## wurtzite AlN (P63mc), Be on Al's site next to a vacancy of Al, net spin 1 μB at charge +1 and 0 μB at charge 0, in a metastable form at charge +1
HISS results
remark: the same atoms are lower as another defect; may be a broken-symmetry spin state; the spin is unsure; this method missed its lab check
charge-state transition level (+/0) referenced to the VBM: 1.05 eV
charge-state transition level (+/0) under the CBM: 5.57 eV